Calculations on Ir3TaY2 (space group P63/mmc, hexagonal) with r2SCAN yield an ε″ (interband, 3 eV) of 18 and an ε″ (interband, 5 eV) of 9.9.

With r2SCAN, we obtain for Ni5ZnSe8 (space group F-43m, cubic) a nearest-neighbour Ni–Se distance of 2.35 Å and a nearest-neighbour Zn–Se distance of 2.40 Å.